First-principles data

With r²SCAN+rVV10//rev-vdW-DF2, we obtain for the reaction CN* → C* + N* on Si-terminated C49-TiSi2(021) (axes a < c < b) (remark: the same calculation in rev-vdW-DF2 missed its lab check) an E$_{TS}$ − E$_{IS}$, with the adsorbed reactant as initial state of 0.68 eV.
With r²SCAN+rVV10//rev-vdW-DF2, we obtain for the reaction cyclo[CH(SiH)CHCHCHCH]* → cyclo[CH(Si)CHCHCHCH]* + H* on Si-terminated CoSi2(111) (remark: the same calculation in rev-vdW-DF2 missed its lab check) an E$_{TS}$ − E$_{IS}$, with the adsorbed reactant as initial state of 0.91 eV.
Calculations on the reaction Ru(CH2CHCHCH2)(PhEt)* → Ru(CH2CHCHCH)(PhEt)* + H* on Ru(10-11) (PhEt: ethylbenzene) with optB88-vdW//rev-vdW-DF2 (remark: the same calculation in rev-vdW-DF2 missed its lab check; the barrier may be far too high, as the path may not begin at the reactant's lowest pose) yield an E$_{TS}$ − E$_{IS}$, with the adsorbed reactant as initial state of 0.88 eV and a transition-state energy referenced to the vapor-phase reactant of -3.97 eV.
Calculations on MoO$_2$Cl$_2$* → MoOCl$_2$* + O* on Mo(110) with 6.2 × 10¹⁴ O atoms/cm² present beforehand (1.12 nm² cell) with RPBE//rev-vdW-DF2 (remark: the layer rearranges into a higher form than its reference, and a lower one may exist; an adsorbed state may be short-lived; it may split as it lands) yield an E$_{TS}$ − E$_{IS}$, with the adsorbed reactant as initial state of 0.55 eV.
Calculations on breakdown of AlH(CH$_3$)$_2$Cl already adsorbed on Al/Ni-terminated NiAl(110) into AlH(CH$_3$)Cl* and CH$_3$* with RPBE//rev-vdW-DF2 (remark: an earlier saddle may be higher) yield an E$_{TS}$ − E$_{IS}$, with the adsorbed reactant as initial state of 0.73 eV.
Calculations on the reaction Al(CH3)3* → Al(CH3)2* + CH3* on Al-terminated θ-CuAl2(001) precovered with 21.9 Cu per nm² (1.46 nm² cell) with RPBE//rev-vdW-DF2 (remark: the surface itself rearranges; the layer rearranges into a lower form than its reference; an adsorbed state may be short-lived; the layer has a lower arrangement that the search missed; the barrier may be too high, as the path starts above the reactants' lowest state; counts from the reactant's rearranged layer; the top may be too high, as its layer is in a higher form than the reactant's; the layer is metastable) yield an E$_{TS}$ − E$_{IS}$, with the adsorbed reactant as initial state of 0.78 eV.
With RPBE//rev-vdW-DF2, we obtain for SiH$_3$OC(CH$_3$)(CHC(CH$_3$)(O))* → acac* + SiH$_3$* on Ir(211) (acac: acetylacetonate) (remark: a lower, chelated state may have been missed; the path may rise further; the barrier may be far too high, as the path may not begin at the reactant's lowest pose; it probably has a faster way to split; only an estimate, as no saddle converged; a reactant or product has no intact minimum; further bonds break past the saddle) an E$_{TS}$ − E$_{IS}$, with the adsorbed reactant as initial state of 0.34 eV.
With rev-vdW-DF2, we obtain for Al(CH$_3$)$_3$(a) → Al(CH$_3$)$_2$(a) + CH$_3$(a) on the rhodium (111) surface (remark: this method missed its lab check) an E$_{TS}$ − E$_{IS}$, with the adsorbed reactant as initial state of 0.00 eV and a transition-state energy referenced to the vapor-phase reactant of -2.22 eV.